First-principles data

monoclinic Ta2ScLuO8 [P2]
functional: revPBE
mean atomic volume: 12.6 Å³ per atom

cubic indium nitride [F-43m]
functional: PBE0
computed lowest direct band-gap energy E_dir: 1.049 eV
lab value: band gap 0.61 eV (zincblende, direct)

tetragonal Ti2HfSr3O9 [P4/mmm], under biaxial strain of +1% in the (001) plane
functional: SevenNet-l3i5 (machine-learned potential)
mean atomic volume: 13.2 Å³ per atom

tetragonal Al2GaIn3Sb6 [P-4m2]
functional: DFT-r2SCAN
remark: without LO-TO splitting
highest-frequency Γ mode without LO–TO splitting: 320 cm⁻¹